formula, case, functional, remark, result
bare W(110), "reaction [C7H5O2]* + HfCl4 → Cl* + [C7H5O2]HfCl3* at a full inhibitor layer of benzoic acid (bound by PhCOOH → C7H5O2* + ½ H2; 2.0 per nm²), 1.48 nm² cell", optB88-vdW//r²SCAN+rVV10, "not checked against measurements; a higher saddle may lie on the way; from a constrained structure, not a true saddle; the constraint may raise the top", apparent activation energy relative to the separated reactants -0.36 eV; activation barrier relative to the adsorbed state 0.56 eV
non-crystalline HfO2 with 6.7 surface OH groups per square nanometer, "reaction Hf(NO3)4 → Hf(NO3)3* + NO3* at a full inhibitor layer of aniline (bound by aniline + OH* → C6H6N* + H2O; 4.2 per nm²), less one molecule per cell,, in-plane cell area 1.19 nm², pressure of the gas 10 Pa", transition-state theory on rev-vdW-DF2//r²SCAN+rVV10, "not checked against measurements; from a constrained structure, not a true saddle; one patch of a glass that a learned potential made; with estimated vibrations", "log k (base 10, k in s⁻¹) for the surface reaction from the adsorbed state at 250 °C 3.1"
bare Cu(110), "reaction MoO2Cl2 → MoO2Cl* + Cl* at a full inhibitor layer of (dimethylamino)trimethylsilane (bound by SiMe3(NMe2) → SiC5H14N* + ½ H2; 1.9 per nm²), 1.08 nm² cell, gas at 10 Pa", transition-state theory on optB88-vdW//r²SCAN+rVV10, "not checked against measurements; from a constrained structure, not a true saddle; the product can fall back, so it assumes a further step that takes 1 s; the top may be a constrained point on the way into the layer; with estimated vibrations", "log10 of the site-normalized net reaction rate in s⁻¹ at 250 °C, with competing channels neglected -2.1; log10 of the site-normalized net reaction rate in s⁻¹ at 400 °C, with competing channels neglected -2.3; log10 of the site-normalized net reaction rate in s⁻¹ at 550 °C, with competing channels neglected -4.2"
methylated amorphous SiO2 with 2.8 Si-CH3/nm² and 1.4 OH/nm² (model of SiOCH), "bis(1-dimethylamino-2-propoxo)nickel adsorbed on a full inhibitor layer of (dimethylamino)trimethylsilane (bound by SiMe3(NMe2) + H* → SiC3H9* + C2H7N; 0.7 per nm²), 1.45 nm² periodic slab model", r²SCAN+rVV10, not checked against measurements; one patch of a glass that a learned potential made; the slab may have a lower form, molecular adsorption energy (negative if bound) -0.89 eV
bare TiN(100), "reaction C4H10O3P* + H2O → BuPO3H2 + OH* at a full inhibitor layer of butylphosphonic acid (bound by BuPO3H2 → PC4H10O3* + ½ H2; 5.6 per nm²), 1.78 nm² cell", rev-vdW-DF2//r²SCAN+rVV10, r2SCAN+rVV10 missed its lab check on layers' densities and losses, "reaction energy to the adsorbed products, relative to the separated reactants 1.18 eV; reaction energy to the fully separated products, referenced to the separated reactants 1.85 eV; by-product desorption energy 0.66 eV"
bare Ru(10-10), "reaction Hf(NMe2)4 → C8H23HfN4* + H* (by C-H scission; Hf(NMe2)4 = tetrakis(dimethylamido)hafnium) at a full inhibitor layer of aniline (bound by aniline → C6H6N* + ½ H2; 3.3 per nm²), 0.92 nm² cell, gas at 10 Pa", transition-state theory on rev-vdW-DF2//r²SCAN+rVV10, "not checked against measurements; an unconfirmed saddle; crowded by its periodic images; its electronic state is in doubt; r2SCAN+rVV10's magnetism here may be an artefact; the inhibitors move aside, over an unknown barrier; with estimated vibrations", "log k (base 10, k in s⁻¹) for the surface reaction from the adsorbed state at 250 °C -9.0"